DFT results

[DFT-r2SCAN] Ra2ZnMoO6 [Fm-3m]: formation energy per atom = -2.50 eV per atom